Calculated properties

DFT-r2SCAN gives LuScTa2O8 (space group Cm) (-1% uniaxial strain along [100]) a lattice constant a of 13.01 Å, a lattice constant b of 3.944 Å, a lattice constant c of 6.960 Å, a density of 6.891 g/cm³, a mean distance to the nearest neighbour of 1.951 Å and a shortest distance from Lu to its first shell of neighbours of 2.096 Å. GFN1-xTB (tight binding) predicts that zinc-blende GaN (space group F-43m) (+1% biaxial strain in the (001) plane) has an energy relative to the unstrained cell of 1.196 meV/atom and a mean in-plane stress, positive in tension of 1.467 GPa. optB86b-vdW gives Pd8PI (space group No. 81) a density of states within about 0.2 eV of the Fermi level of 0.483 states/eV per atom. DFT-PBEsol predicts that InAlN2 (space group P3m1) (remark: doubtful) has a static permittivity of 11.0.